Simulation summary

compound  case  functional  remark  result
short-circuited Al(001)/PbZr0.5Ti0.5O3(001)/Al(001) capacitor with a tetragonal P4mm film  16 cation planes thick, ending in (Zr,Ti)O2 below and PbO above, ordered alloy, fcc Al strained to fit the film, abrupt single-domain model, polarized toward the top interface  r²SCAN+rVV10  not checked against measurements; an electrode reconstructed; carriers spilled into the film in r2SCAN+rVV10, so barriers and fields reflect a pinned band edge, not the interface  out-of-plane zero-field polarization of the structure in the film's middle 91.6 μC/cm²; electric displacement field in the film's middle 93.5 μC/cm²
tetragonal PbTiO3(001) film (space group P4mm) between two short-circuited NbO2-terminated SrNbO3(001) electrodes  17 cation planes thick, ending in PbO, cubic perovskite SrNbO3 strained to fit the film, started as one domain, polarity named as it started  r²SCAN+rVV10  not checked against measurements; the film split into two opposed domains, so its polarization and field are only means; the relaxation didn't fully converge; carriers spilled into the film in r2SCAN+rVV10, so barriers and fields reflect a pinned band edge, not the interface  out-of-plane zero-field polarization of the structure in the film's middle 23.7 μC/cm²
wurtzite GaN(0001) film sandwiched between N-terminated VN(111) electrodes under short-circuit conditions  single-domain film of 8 cation layers, sharp interfaces, rocksalt VN electrodes strained to the film lattice  r²SCAN+rVV10  not checked against measurements; an electrode reconstructed  out-of-plane zero-field polarization of the structure in the film's middle (counted from the layered hexagonal structure) 134.5 μC/cm²; out-of-plane strain in the film's middle (relative to the bulk at the same in-plane lattice) -0.1 %